DFT results

Task: estimate the PET-OMat-S (machine-learned potential) result for NiPdGeSi (space group Pmn21).
Answer: bulk modulus K 136 GPa